First-principles data

orthorhombic lanthanum nickel oxide (La4Ni3O9) [Immm] by r2SCAN+U -> theoretical minimum vertical gap between the valence and conduction bands 0.87 eV
tetragonal Na2CdGeS4 [I-4] by HSEsol -> theoretical minimum vertical gap between the valence and conduction bands 3.42 eV, D_calc 3.06 g cm⁻³, decomposition energy (negative if stable) 13 meV per atom